DFT results

Calculations on monoclinic FeNbTe3 (1 0 0) (P21/m) with r2SCAN yield a H adsorption energy (r2SCAN) of 0.51 eV, an OH adsorption energy (r2SCAN) of 0.946 eV and a ΔE(H*) − ΔE(OH*) computed with r2SCAN of -0.44 eV.

Calculations on tetragonal NbRh (1 0 1) (P4/mmm) with r2SCAN yield a H adsorption energy (r2SCAN) of -0.89 eV, a N adsorption energy (r2SCAN) of -2.11 eV and an E_ads(H) − E_ads(N) (r2SCAN) of 1.218 eV.

Calculations on tetragonal Pd5AlP (1 1 2) (P4/mmm) with r2SCAN yield a H adsorption energy (r2SCAN) of -0.72 eV, a S adsorption energy (r2SCAN) of -1.477 eV and an E_ads(H) − E_ads(S) (r2SCAN) of 0.76 eV.

Calculations on Heusler AgAuZn2 (1 1 0) with r2SCAN yield a H adsorption energy (r2SCAN) of 0.06 eV, an OOH adsorption energy (r2SCAN) of 3.009 eV and a ΔE(H*) − ΔE(OOH*) computed with r2SCAN of -2.95 eV.